DFT results

We ran LAK on r2SCAN geometries on an In atom (neighbours O at 2.10, 2.10, 2.11, 2.17 and 2.32 Å; nearest metal Zn at 3.08 Å; 5.3 Å from the defect) at an O vacancy (charge +1; the missing O was bonded to 3 In; nearest metals In at 2.1 Å, In at 2.2 Å, In at 2.6 Å, In at 3.3 Å and Zn at 3.5 Å) in amorphous In-Ga-Zn oxide (In:Ga:Zn = 2:1:2) (remark: a learned potential made the glass; this form is never the stable one in HSE06) and found that its s contribution to the local spin moment in the PAW sphere is 0.002 electrons, its l = 1 projected spin population in the atom's PAW augmentation sphere is 0.000 electrons and its on-site d spin population (PAW sphere) is 0.000 electrons.

When free-standing 2H-phase WS$_{2}$ monolayer with one S atom replaced by CH$_{2}$ is calculated with hybrid DFT (HSE06) (remark: such sites, shapes and spins missed their lab check), the net spin polarization N_↑ − N_↓ in the 0 charge state is 0.0 μ_B.

When Mo-substituted SnO$_{2}$ (P42/mnm, 2.08% of the Sn sublattice, dopant concentration 5.7×10²⁰ cm⁻³) (periodic neutral impurities, r2SCAN lattice of the undoped host, spin-orbit coupling neglected) is calculated with DFT (r2SCAN) (remark: the same calculation in HSE06 missed its lab check; dopant states pin the Fermi level, so the carrier count is an estimate), the rigid-band blue shift of the absorption edge of the undoped host at the same electron density is 0.376 eV, the electron optical mass (pristine host, rigid-band model, same carrier concentration) is 0.264 m0 and the rigid-band unscreened plasma energy of the pristine host at equal electron density is 0.735 eV.

We ran HSE06 + one-dimensional multiphonon theory on a Li$_{In}$ center in c-indium oxide (6-coordinate In site, mean In–O bond length 2.19 Å, spin-only moments 1 μB (charge +1) and 0 μB (charge 0)) (remark: the same atoms are lower as another defect; the carrier changes its orbital on the way; other routes probably dominate; depends on where the coupling is taken; such values missed their lab check badly, and real capture can be far faster) and found that its electron capture cross-section σ$_{n}$ at 300 K via direct multiphonon emission, defect charge q = +1 before capture is 4.9e-17 cm², its electron capture cross-section σ$_{n}$ at 150 K via direct multiphonon emission, defect charge q = +1 before capture is 1.6e-17 cm², its electron capture cross-section σ$_{n}$ at 450 K via direct multiphonon emission, defect charge q = +1 before capture is 1.2e-16 cm², its direct multiphonon rate coefficient for electron capture at T = 300 K into the defect with initial charge q = +1 is 1.2e-09 cm³/s and its local Arrhenius activation energy of the electron-capture cross-section σ$_{n}$ at about 300 K, trap charge +1 before capture is 0.05 eV.